Computed values

Q: What does harmonic transition-state theory on optB88-vdW//rev-vdW-DF2 give for the elementary step CH₂C* + O* → CHC* + OH* on Ir(211) (remark: the same calculation in rev-vdW-DF2 missed its lab check on barriers; a lower path, on which other bonds change too, may exist)?
A: The 200 °C forward rate constant per site at unit coverages, log10(k/s⁻¹) is -3.9, the 300 °C forward rate constant per site at unit coverages, log10(k/s⁻¹) is -0.9, the 400 °C forward rate constant per site at unit coverages, log10(k/s⁻¹) is 1.2 and the log10(k_rev/s⁻¹) at 300 °C, per site at unit coverages is -3.1.

Q: What does a collision-limit estimate on r²SCAN-D4//PBE0-D3(BJ) give for the gas-phase reaction Hf(NH2)2(NMe2)2 → Hf(NH2)(NMe2)2 + NH2 (remark: not checked against measurements)?
A: The maximum possible log10 k∞ at 200 °C, k∞ in s⁻¹ is -28.1, the maximum possible log10 k∞ at 300 °C, k∞ in s⁻¹ is -20.1 and the maximum possible log10 k∞ at 400 °C, k∞ in s⁻¹ is -14.5.

Q: What does harmonic transition-state theory on r²SCAN+rVV10//rev-vdW-DF2 give for the reaction CCHCHCCO* → CCHCHC* + CO* on Rh(211) (remark: the same calculation in rev-vdW-DF2 missed its lab check on barriers; the slab's lower magnetic state isn't used)?
A: The log10(k1/s⁻¹), forward step, T = 200 °C is 8.6, the log10(k1/s⁻¹), forward step, T = 300 °C is 9.4, the log10(k1/s⁻¹), forward step, T = 400 °C is 10.0 and the log10(k_rev/s⁻¹) at 300 °C, per site at unit coverages is -1.2.

Q: What does ωB97M-V//r²SCAN+rVV10 give for Al(CH3)3 on Si(111) with every top-layer Si atom capped by one F (associative (non-dissociative) adsorption at 0.87 nm⁻²) (remark: not checked against measurements; an idealized termination; counts from the monomer, though the vapour can be largely dimers)?
A: The Ead (negative values indicate attraction to the surface) is -0.39 eV.

Task: estimate the a collision-limit estimate on r²SCAN-D4//PBE0-D3(BJ) with Lindemann falloff result for the gas-phase reaction AlBr3 → AlBr2 + Br (remark: not checked against measurements).
Answer: log k upper limit (base 10, k in s⁻¹) at 300 °C and 100 Pa N₂ -22.6

Task: estimate the r²SCAN result for an O atom (bonded to 2 Ga and 2 Zn; 3.41 Å from the defect) at an O vacancy (charge 0; the missing O was bonded to 2 Ga and 1 Zn; nearest metals Ga at 1.3 Å, Zn at 1.9 Å, Ga at 2.5 Å, Ga at 3.1 Å and Zn at 3.4 Å) in amorphous InGaZnO₄ (remark: not checked against measurements; a learned potential made the glass; with the core hole its sign may differ).
Answer: initial-state O 1s binding energy relative to the average for oxygen in the defect-free film 0.88 eV and defect-induced initial-state shift in the O 1s binding energy of the same atom 0.18 eV

Q: What does PBEsol + Boltzmann transport with a constant relaxation time give for NaSnS₂ (R-3m) (relaxed using the r2SCAN functional) (remark: the same calculation in r2SCAN missed its lab check on Hall coefficients for a constant mean free path; the lattice has imaginary phonons at 295 K in one or more functionals; a component's sign depends on the scattering that is assumed; so anisotropic that a polycrystal's value can lie far from the mean)?
A: The ordinary Hall effect (OHE) coefficient in a weak a-axis magnetic field at 295 K (negative for electrons) is -2.97 ×10⁻¹⁰ m³/C, the ordinary Hall coefficient R0 in the low-field limit (T = 295 K, H ∥ c, negative for electrons) is -6.28 ×10⁻¹⁰ m³/C and the ordinary ⟨RH⟩ (295 K, B → 0, orientation average) is -4.08 ×10⁻¹⁰ m³/C.

Q: What does r²SCAN+rVV10 give for the reaction HF(g) → HF(surface, split or whole) on 4H-SiC(0001), with one H on each top Si atom, after adsorbing 6.1 HF per nm² (surface unit cell of 0.98 nm²) (remark: this method missed its lab check on metals; a rebuilt layer, which a real surface needn't reach; on the hexagonally stacked one of this polytype's two terraces)?
A: The mean differential reaction energy over the range from zero to this coverage is -0.97 eV and the ΔEr averaged over the coverage interval starting at 4.1 nm⁻² and ending at this coverage is -0.79 eV.

Q: What does LC-ωPBE-D3(BJ)/SMD//B3LYP-D4 give for Si-N bond breaking by H2O (HF-assisted, aqueous, Si3N4 cluster model Si(OH)₃-N(SiH₃)₂) (3 additional explicit water molecules, 1 M etchant, associative mechanism) (remark: this method missed its lab check; in ωB97M-V/SMD it lies below a neighboring minimum, so is no barrier from that side)?
A: The relative Gibbs energy of TS2 (Si-N cleavage and H transfer, 25 °C, separated reactants = 0) is 56.0 kJ/mol.

Q: What does rev-vdW-DF2 give for pseudomorphic Nb on Au(100) (remark: the same calculation in r2SCAN+rVV10 missed its lab check on wetting)?
A: The per-atom energy of deposited monolayer 1 relative to the unstrained bulk metal (negative if the film wets the substrate) is 0.87 eV, the areal energy cost of depositing the first monolayer from the bulk metal (negative if favorable) is 1.64 J m⁻² and the E_buried − E_overlayer per film atom, for the first monolayer under the top substrate layer is -1.29 eV.

Task: estimate the optB88-vdW//r²SCAN+rVV10 result for the reaction Mo(NtBu)2(NMe2)2 → Mo(NtBu)2(NMe2)* + NMe2* (Mo(NtBu)2(NMe2)2 = bis(tert-butylimido)bis(dimethylamido)molybdenum) on bare C54-TiSi₂(001) slab (1.57 nm² surface unit cell) (remark: not checked against measurements; other bonds change too; the slab has a lower form).
Answer: energy change from isolated reactants to adsorbed products, surface annealed -4.92 eV

Q: What does rev-vdW-DF2//r²SCAN+rVV10 give for the etch step *Ti + *F → TiF(g) (the Ti is an adatom, and takes F from the terrace) on Ti(0001) bearing 0.8 terrace F per nm² (surface unit cell of 1.19 nm²) (remark: not checked against measurements; a higher saddle may lie on the way; its electronic state is in doubt; r2SCAN+rVV10's magnetism here may be an artefact; the open-shell product is less sure)?
A: The overall activation energy with desorption included, taken as the largest climb from any state to a later one is 4.79 eV.

Q: What does rev-vdW-DF2//r²SCAN+rVV10 give for the ligand transfer F* + Hhfac → hfac* + HF, which hands hfac to a top Al atom (originally bonded to 6 F) on six-coordinate site of α-AlF₃(01-12) (surface unit cell of 1.92 nm²) (remark: not checked against measurements)?
A: The ΔE_ads before reaction (negative if bound) is -1.52 eV, the ΔE (separated reactants → separated products) is -0.74 eV, the reaction energy with products still adsorbed, relative to the separated reactants is -1.71 eV, the ΔE_des of the gaseous product is 0.97 eV and the overall reaction energy for the lowest-energy surface structure found, separated reactants to separated products is -0.86 eV.

Q: What does HSE06-D3//r²SCAN+rVV10 give for the SiHCl₃/amorphous SiO₂ adsorption system, dried surface with strained, exposed silicon and 1.4 free OH per nm² (coverage 0.69 per nm², reacted: split into SiCl3 (on O) and H (on Si), 1 Si-H bond opened) (remark: the same calculation in r2SCAN+rVV10 missed its lab check; one small patch, and a learned potential made the glass; the surface is metastable, as it has a lower form; other products may be lower)?
A: The energy of reactive adsorption from the gas phase, negative for exothermic adsorption is -1.93 eV.

Q: What does B2GP-PLYP-D3(BJ)//ωB97X-D3(BJ) give for gaseous WCl(NH2) (name: amidochlorotungsten) (remark: not checked against measurements)?
A: The anion VDE is 1.34 eV.

Task: estimate the harmonic transition-state theory on RPBE//rev-vdW-DF2 result for the reaction NH3* + O* → NH2* + OH* on Al-terminated Al3Ta(110).
Answer: 200 °C forward rate constant per site at unit coverages, log10(k/s⁻¹) 8.0, 300 °C forward rate constant per site at unit coverages, log10(k/s⁻¹) 8.6, 400 °C forward rate constant per site at unit coverages, log10(k/s⁻¹) 9.0 and log10(k_rev/s⁻¹) at 300 °C, per site at unit coverages 6.8